Simulation summary

Calculations on CH3CH2CH2CH2(ads) → CH3CH2CH2CH(ads) + H(ads) on the Ru(10-15) surface with RPBE//rev-vdW-DF2 (remark: not checked against measurements) yield a reaction energy (each species adsorbed separately) of -0.05 eV.
Calculations on the reaction [O]* + Mo(CO)6 → [O]Mo(CO)5* + CO at a full inhibitor layer of butanoic acid (bound by nPrCOOH → C4H7O* + O* + ½ H2; 3.9 per nm²) on bare Mo(110) (1.54 nm² cell) with optB88-vdW//r2SCAN+rVV10 (remark: not checked against measurements) yield a reaction energy (from the separated reactants to the adsorbed products) of 0.70 eV.